Simulation summary

Q: What does DFT-PBE give for MgSnO2 in No. 11?
A: The volume is 17.0 Å^3/atom.

Task: estimate the PBE+D3(BJ) result for a neutral titanium vacancy (V_Ti) in β-TiCl3 (24-atom supercell).
Answer: average outward breathing displacement of the defect's nearest neighbours 0.047 Å and maximum atomic displacement in the host lattice 0.363 Å

Task: estimate the PBE+D3(BJ) result for a (0001)-oriented surface of alpha-quartz GeO2 in No. 154 (7.6-Å-thick slab).
Answer: VBM depth below vacuum 8.20 eV

Task: estimate the DFT-PBE result for Mg3ZnSe4 in No. 215.
Answer: hole effective mass (harmonic mean over directions) 0.430 mₑ, shear modulus (VRH average) 18.19 GPa, Hill-averaged Young's modulus 48.45 GPa, highest Γ-point phonon frequency of the simulation cell 298.0 1/cm, enthalpy of mixing ΔH_mix from the F-43m end members ZnSe and MgSe 9.718 meV/atom and Poisson's ratio (Voigt–Reuss–Hill average) 0.332

Q: What does PET-OMAD-S (machine-learned potential) give for Cd4SeS3 in No. 215?
A: The highest Γ-point phonon frequency of the simulation cell is 271.9 1/cm and the enthalpy of mixing ΔH_mix from the F-43m end members CdSe and CdS is 4.025 meV/atom.

Task: estimate the rev-vdW-DF2 result for PtTe in No. 166.
Answer: DOS near E_F (about ±0.2 eV) 0.485 states/eV per atom and mean magnitude of the group velocity on the Fermi surface 8.182 10⁵ m/s

Q: What does PBE+D3 give for a substitutional sulfur impurity at the arsenic site (S_As) in GaAs in No. 119 (-3% biaxial strain in the (001) plane, 1/16 doping) (remark: doubtful: it includes the strain energy of another functional's geometry)?
A: The substitution energy is 0.05 eV.

Q: What does DFT-r2SCAN give for an indium substitutional (In_Ge) (site 1 of 2) in 4H-Ge in No. 194 (1-in-32 replacement)?
A: The unit-cell parameter a is 4.018 Å, the unit cell dimension c is 13.24 Å, the doped-site bond distance d_avg, averaged over the 4 nearest neighbours is 2.559 Å and the change in cell volume per atom is 1.472 %.

Q: What does PBE+D4 give for a neutral gold vacancy (V_Au) in Cs4Au6S5 in No. 157 (30-atom simulation cell, with respect to the elemental phases) (remark: doubtful: it includes the strain energy of another functional's geometry)?
A: The formation energy is 0.93 eV.

Task: estimate the PET-MAD-S 1.6 (machine-learned potential) result for TiTa3C3 in No. 160.
Answer: bulk modulus K 238 GPa

Task: estimate the DFT-r2SCAN result for a (110)-oriented surface of TiSnSe4 in No. 74 (5.2-Å-thick slab).
Answer: conduction band minimum below the vacuum level 5.11 eV

Task: estimate the HSE06@PBE result for a sheet of Sn2S3Se in Cm (2 layers).
Answer: calculated VBM–CBM gap 1.75 eV

Task: estimate the DFT-PBEsol result for a (11-20)-oriented surface of Cd2PI in No. 160 (8.7-Å-thick slab).
Answer: E_surf 0.26 J m⁻²

Q: What does MS2 give for a neutral As vacancy (site 1 of 5) in In2Ga4As5Sb in P3m1 (36-atom cell)?
A: The calculated highest occupied to lowest unoccupied eigenvalue gap is 0.000 eV.

Q: What does DFT-PBE give for a neutral sulfur vacancy (V_S) (site 1 of 3) in HfZrS3Se in No. 156 (24-atom supercell)?
A: The maximum local spin moment is 0.000 μ_B.

Q: What does r²SCAN+rVV10 give for a neutral tellurium vacancy (V_Te) in Cd2TeSe in No. 115 (32-atom supercell)?
A: The calculated largest energy gap near the Fermi level is 1.239 eV and the calculated highest occupied to lowest unoccupied eigenvalue gap is 1.239 eV.